Computed values

With r2SCAN, we obtain for orthorhombic Ga1 Ru3 Y3 (Cmcm) an E_f of -0.45 eV/atom. With r2SCAN, we obtain for monoclinic Au6 Ca1 In2 (C2/m) an interband contribution to ε2 at 3 eV of 7.6 and an interband contribution to ε2 at 5 eV of 4.7. Calculations on hexagonal Ba1 Ga4 Ni6 (P-6m2) with r2SCAN yield an occupation n_4p per Ga atom of 2.5 and a normalized first moment of the occupied Ga 4p projected density of states about EF of -3.50 eV. With r2SCAN, we obtain for orthorhombic Ti1 Zr5 (Amm2) an E_f of 0.05 eV/atom. Calculations on tetragonal Au1 Ca2 Ge4 Zn3 (P-4m2) with r2SCAN yield an absorption cross section per unit volume of a small sphere in water from 400 to 700 nm of 14 μm²/μm³ and an absorption cross section per unit volume of a small sphere in water from 700 to 1350 nm of 5.0 μm²/μm³. Calculations on tetragonal Al1 Bi3 Hf2 (P-4m2) with r2SCAN yield an occupation n_5d per Hf atom of 3.1, a normalized first moment of the occupied Hf 5d projected density of states about EF of -1.97 eV, an occupation n_3p per Al atom of 2.1, an occupation n_6s per Bi atom of 1.6, a normalized first moment of the occupied Bi 6s projected density of states about EF of -11.16 eV and an occupation n_6p per Bi atom of 3.4. With r2SCAN+rVV10, we obtain for triclinic Co1 I10 Sc6 (P-1) a cobalt site moment of -0.33 μB. With r2SCAN, we obtain for MgTaCo2 (P4/mmm) a real permittivity ε′ at 633 nm of 12 and an imaginary part of the relative permittivity at 633 nm of 22. Calculations on cubic Al1 Cu1 Si1 (F-43m) with r2SCAN yield an intraband plasma frequency of 5.87 eV, an rms electron group velocity at EF of 9.60 ×10⁵ m/s and a product of resistivity and mean free path of 14.2 ×10⁻¹⁶ Ω m². Calculations on hexagonal Mg3 Pd2 Y1 (P6/mmm) with r2SCAN yield an interband contribution to ε2 at 0.5 eV of 75, an interband contribution to ε2 at 0.75 eV of 45, an interband contribution to ε2 at 1 eV of 31, an interband contribution to ε2 at 1.25 eV of 27, an interband contribution to ε2 at 1.5 eV of 16 and an interband contribution to ε2 at 2 eV of 6.7. With r2SCAN, we obtain for Cu7Ag (P4/mmm) an average Bader volume of Cu of 11.7 Å^3 and an average Bader volume of Ag of 15.3 Å^3. With r2SCAN+rVV10, we obtain for C6H8CaN2O8S2 (P-1) a single-crystal elastic constant C45 of 8.6 GPa, a single-crystal elastic constant C46 of 4.4 GPa and a single-crystal elastic constant C56 of 2.1 GPa. Calculations on orthorhombic Mn1 Sc1 Se3 Tl1 (Cmcm) with r2SCAN+rVV10 yield a computed Eg^dir of 1.49 eV and a computed band gap including spin-orbit coupling of 1.43 eV. With r2SCAN, we obtain for ZrNF (R-3m) an E(VB) − E(VB−1) of 1.13 eV. With r2SCAN, we obtain for Heusler Ni2TiIn (remark: metallic, and in good metals electrons carry most of the heat) an electronic thermal conductivity from the Wiedemann–Franz law at room temperature of 13 W m-1 K-1, a bulk/shear modulus ratio of 3.20, a longitudinal wave velocity of 5.28 km/s, a shear wave velocity of 2.48 km/s, a Debye velocity of 2.79 km/s, a ΘD of 345 K and a theoretical minimum κL of 0.98 W m-1 K-1. With r2SCAN, we obtain for rhombohedral Nb4 Rh1 (R-3m) a width of the hyperbolic region of 0.00 eV and a mean ε2 over 800–2500 nm (interband only, no Drude term) of 70. With r2SCAN, we obtain for monoclinic Bi2 Cu1 O6 Pd1 (P21/c) a volume per atom of 12.7 Å³/atom. Calculations on monoclinic Cu3 S2 Se2 Si1 (C2) with r2SCAN yield a bare Drude plasma energy of 2.62 eV, a minimum unscreened plasma energy over polarizations of 2.52 eV, a lowest plasmon frequency of 1.32 eV, a transparency window width above the plasmon energy of 0.00 eV, a fraction of incident sunlight absorbed by an opaque specimen of 71 % and a visible transmittance T_vis at a film thickness of 10 nm of 87 %. With r2SCAN, we obtain for monoclinic Ag1 Ba2 Ge1 Pd6 (C2/m) an average Bader volume of Ba of 26.4 Å^3, an average Bader volume of Pd of 21.7 Å^3, an average Bader volume of Ag of 22.4 Å^3 and an average Bader volume of Ge of 16.7 Å^3. With HSE06, we obtain for tetragonal Cl7 Mn1 Rb3 (P4/mbm) a maximum absolute site-projected moment within Mn spheres of 3.15 μB. With r2SCAN, we obtain for orthorhombic Fe5 Pt1 Ti6 (Cmmm) a platinum site moment of 0.13 μB. With r2SCAN, we obtain for cubic Cu6 In1 Sr12 (Im-3) a Sr 4d partial density of states at the Fermi level per eV per Sr atom of 0.75, a Cu 3d partial density of states at the Fermi level per eV per Cu atom of 0.045, an In 5s partial density of states at the Fermi level per eV per In atom of 0.006 and an In 5p partial density of states at the Fermi level per eV per In atom of 1.44. With r2SCAN, we obtain for orthorhombic Hf1 N2 Nb1 (Pbcm) a Hf 5d partial density of states at the Fermi level per eV per Hf atom of 0.35, a Nb 4d partial density of states at the Fermi level per eV per Nb atom of 0.58 and a N 2p partial density of states at the Fermi level per eV per N atom of 0.078. Calculations on trigonal Na2 O6 Pd1 Te1 (P-31c) with r2SCAN shifted to the HSE06 gap yield an ordinary refractive index at 589 nm of 2.27 and a refractive index along the c axis at 589 nm of 2.00. With r2SCAN, we obtain for W2CrB2 (P4/mbm) a nearest-neighbour spacing d(B–B) of 1.89 Å, a shortest W–B bond length of 2.31 Å and a shortest Cr–B bond length of 2.33 Å. Calculations on monoclinic K1 O3 Pt1 Sr1 (C2/m) with r2SCAN yield an average Bader charge of K of 0.83 e, an average Bader charge of Sr of 1.59 e, an average Bader charge of Pt of 1.04 e and an average Bader charge of O of -1.15 e. Calculations on monoclinic Ag5 Au2 Te4 (C2/m) with r2SCAN+rVV10 yield an intraband plasma frequency of 2.03 eV, an rms electron group velocity at EF of 3.88 ×10⁵ m/s, a product of resistivity and mean free path of 49.5 ×10⁻¹⁶ Ω m², a lowest Drude plasma frequency of 0.83 eV, a largest intraband plasma frequency of 2.97 eV and a ρ0λ along the best axis of 24.5 ×10⁻¹⁶ Ω m². With r2SCAN, we obtain for tetragonal Ba1 Ga1 Ge1 Pt2 (P4/nmm) a colour parameter L* of 79, a CIELAB a* of -7, a b* of 11 and a CIELAB chroma C* of 13. With r2SCAN, we obtain for tetragonal Hf2 Pd9 Ti1 (P4/mmm) a spontaneous magnetization of 0.019 T and a spin polarisation P(EF) of 71 %. With r2SCAN, we obtain for monoclinic Ni1 Rh1 Ru1 (C2/m) a volume per atom of 12.6 Å³/atom. With r2SCAN+rVV10, we obtain for Mg2AuAlSe4 (I-42m) a computed Eg^dir of 1.76 eV and a computed band gap including spin-orbit coupling of 1.61 eV. Calculations on orthorhombic Ba4 O1 Se3 (Pmm2) with r2SCAN+rVV10 yield an average Bader charge of Ba of 1.44 e, an average Bader charge of O of -1.48 e and an average Bader charge of Se of -1.42 e.